Simulation summary

According to r²SCAN, tetragonal Mg₂Zr(001) surface (I4/mmm) has a surface energy of 0.76 J m⁻². According to r²SCAN, cubic Y₁₆Rh₁₅As(331) surface (Fm3̄m) has a surface energy of 1.39 J m⁻². At the r²SCAN level, orthorhombic nickel monogermanide(011) surface (spin-paired calculation) shows a surface energy of 1.32 J m⁻². According to r²SCAN, hexagonal GdMgIn(112̄0) surface (P6̄2m) has a surface energy of 1.09 J m⁻². According to r²SCAN, monoclinic Hf₆C₅(101̄) surface (C2/m) has a surface energy of 2.01 J m⁻². According to r2SCAN+rVV10, cubic PbOsO₃(100) surface (Fd3̄m) has a surface energy of 1.39 J m⁻². At the r²SCAN level, tetragonal Be₈Cd₇PbSn₁₆P₃₂(101) surface (P4̄) shows a surface energy of 0.74 J m⁻². According to r2SCAN+rVV10, the (110) surface of Cu2HgSiTe3S (Cm) has a surface energy of 0.48 J m⁻². At the r2SCAN+rVV10 level, monoclinic CrTaSe₅(101) surface (P2₁/m) shows a surface energy of 0.33 J m⁻². When CdO (Fm-3m) is measured, the mean surface energy is 0.5 J/m² (rough surface enthalpy from heat of dissolution of powder, heat of solution calorimetry). According to r²SCAN, rock-salt cadmium monoxide(100) surface has a surface energy of 0.77 J m⁻². At the r²SCAN level, monoclinic V₅C₂(301̄) surface (C2/c) shows a surface energy of 2.96 J m⁻². At the r²SCAN level, tetragonal NdNi₂Sb₂(103) surface (I4/mmm) (spin-paired calculation) shows a surface energy of 0.51 J m⁻². According to r2SCAN+rVV10, the (20-3) surface of Cs2TaNiTe4 (C2/c) has a surface energy of 0.24 J m⁻². At the PBEsol level, the (100) surface of C15 HfNi2 (Fd-3m) (no spin) shows a surface energy of 2.38 J m⁻². According to r²SCAN, monoclinic CaPbAl₄O₈(100) surface (P2₁) has a surface energy of 0.67 J m⁻². At the r²SCAN level, tetragonal Be₈GaSn₇As₁₆(103) surface (I4̄) shows a surface energy of 0.86 J m⁻². According to r2SCAN+U+rVV10, the (01-12) surface of Na3CuF6 (R-3) has a surface energy of 0.54 J m⁻². According to r2SCAN+rVV10, monoclinic AgGaTeSe(010) surface (Cc) has a surface energy of 0.41 J m⁻². At the r²SCAN level, the (0001) surface of MoGaGe (P3212) shows a surface energy of 1.96 J m⁻². At the r²SCAN level, cubic Ti₂MoIn(210) surface (Fm3̄m) shows a surface energy of 2.10 J m⁻². At the r2SCAN+U level, Y₃Fe₂Ga₃O₁₂ garnet(100) surface shows a surface energy of 1.78 J m⁻². At the r2SCAN+D4 level, the (061) surface of AgHgBr3 (Cmc21) (remark: perhaps lowered by a distortion) shows a surface energy of 0.18 J m⁻². At the r²SCAN level, orthorhombic Sr₂IrSi(201) surface (Pnma) shows a surface energy of 0.69 J m⁻². At the r²SCAN level, hexagonal Y₂Ni₁₂Sb₇(123̄0) surface (P6̄) (spin-paired calculation) (remark: perhaps lowered by a distortion) shows a surface energy of 0.97 J m⁻².